Simulation summary

(10-10)-oriented 180° domain wall in BN with the wurtzite structure, IDB* zigzag inversion domain boundary, +4% biaxial strain perpendicular to the c axis by r2SCAN+rVV10 => ⟨d(B)⟩ in the domain interior 1.603 angstrom, average boron bond length at the domain wall 1.597 angstrom, mean bond length l_av of B at the top of the barrier to domain-wall motion 1.587 angstrom
anatase TiO2 with 1 B for Ti and 1 F for O in 8 formula units, lowest arrangement found, stress-free, space group P1 by r2SCAN+rVV10 (remark: not checked against measurements) => average bond length d_av of B 1.379 angstrom, effective coordination number of B 3, average bond length d_av of Ti 1.934 angstrom, effective coordination number of Ti 5.7